First-principles data

DD-PBE0 on HSE06 geometries predicts that the C_O–Zr_Hf center in HfO₂ in #29 (charge -1, spin 1/2, on the O site with 4 Hf at a mean 2.18 Å, about C1 symmetry, nucleus: Hf with 6 O at 2.08 to 2.31 Å and 1 C at 2.22 Å, 2.22 Å from the atom with the most spin) (remark: this charge is never the stable one; the electron may be partly the host's own; the isotropic part lacks core polarization) has an A_iso(¹⁷⁷Hf) of 79.8 MHz and a dipolar ¹⁷⁷Hf hyperfine coupling constant T (A∥ = a_iso + 2T) of 11.7 MHz.
hybrid DFT (HSE06) gives Co_Hf in ordered Hf₀.₅Zr₀.₅O₂ in #7 (polar orthorhombic phase, Hf and Zr in alternate (001) planes, charge -2, spin 3/2, about C1 symmetry, nucleus: Hf with 7 O at 2.04 to 2.30 Å, 3.71 Å from the atom with the most spin) (remark: hardly checked against measurements for such a metal; the isotropic part lacks core polarization) an A_iso(¹⁷⁷Hf) of 0.81 MHz and a dipolar ¹⁷⁷Hf hyperfine coupling constant T (A∥ = a_iso + 2T) of 0.11 MHz.